First-principles data

| Crystal | Case | Functional | Remark | Result |
|---|---|---|---|---|
| [Ga(C2H8N2)2(H2O)2]3+ + C2H8N2 = [Ga(C2H8N2)3]3+ + 2 H2O (aqueous) | ligand, in any protonation state: ethylenediamine | LC-ωPBE-D3(BJ)/SMD//B3LYP-D4 with no outer waters | the same calculation in ωB97M-V/SMD missed its lab check; the method's mean absolute error on like measurements is 10.4 log units | binding constant expressed as log10 K at 25 °C 17.0 |
| aqueous-phase ligand exchange between [SnCl2(H2O)] and Cl⁻ yielding [SnCl3]⁻ + H2O | - | ωB97M-V/SMD//B3LYP-D4 with 12 explicit outer waters plus a DLPNO-CCSD(T) correction found without them | the same calculation in ωB97M-V/SMD missed its lab check; the method's mean absolute error on like measurements is 2.3 log units | binding constant expressed as log10 K at 25 °C 0.7 |
| reaction of [Fe(C2H8N2)(H2O)4]²⁺ with C2H8N2 in water to give [Fe(C2H8N2)2(H2O)2]²⁺ and 2 H2O | ligand, in any protonation state: ethylenediamine | ωB97M-V/SMD//B3LYP-D4 with 12 explicit outer waters | this method missed its lab check; the method's mean absolute error on like measurements is 2.5 log units; a structure keeps a stray imaginary mode | binding constant expressed as log10 K at 25 °C 7.6; standard Gibbs energy of reaction (ΔrG°) at 25 °C -43.1 kJ/mol |
| ligand substitution in water ([La(C6H4O2)(H2O)7]⁺ + C6H4O2²⁻ ⇄ [La(C6H4O2)2(H2O)5]⁻ + 2 H2O) | ligand, in any protonation state: catecholate | ωB97M-V/SMD//B3LYP-D4 with no outer waters | this method missed its lab check; the method's mean absolute error on like measurements is 9.3 log units | binding constant expressed as log10 K at 25 °C 15.0; standard Gibbs energy of reaction (ΔrG°) at 25 °C -85.9 kJ/mol |
| reaction [Fe(NO3)(H2O)5]⁺ + NO3⁻ ⇌ [Fe(NO3)2(H2O)3] + 2 H2O in aqueous solution | ligand, in any protonation state: nitrate | r2SCAN-D4/SMD//B3LYP-D4 with 12 explicit outer waters | the same calculation in ωB97M-V/SMD missed its lab check; the method's mean absolute error on like measurements is 2.9 log units | binding constant expressed as log10 K at 25 °C 4.8 |
| reaction [Bi(C2H3O2)(H2O)6]²⁺ + C2H3O2⁻ ⇌ [Bi(C2H3O2)2(H2O)5]⁺ + H2O in aqueous solution | ligand, in any protonation state: acetate | r2SCAN-D4/SMD//B3LYP-D4 with no outer waters | the same calculation in ωB97M-V/SMD missed its lab check; the method's mean absolute error on like measurements is 10.1 log units | binding constant expressed as log10 K at 25 °C 8.8 |
| aqueous equilibrium [Ce(H2O)9]⁴⁺ + C5H7O2⁻ ⇌ [Ce(C5H7O2)(H2O)6]³⁺ + 3 H2O | ligand, in any protonation state: acetylacetonate | ωB97M-V/C-PCM//B3LYP-D4 with no outer waters | the same calculation in ωB97M-V/SMD missed its lab check | binding constant expressed as log10 K at 25 °C 37.2 |
| [Rh(NH3)5(H2O)]^3+ + NH3 <=> [Rh(NH3)6]^3+ + H2O (aqueous) | - | LC-ωPBE-D3(BJ)/SMD//B3LYP-D4 with no outer waters | the same calculation in ωB97M-V/SMD missed its lab check; the method's mean absolute error on like measurements is 10.4 log units | binding constant expressed as log10 K at 25 °C 10.6 |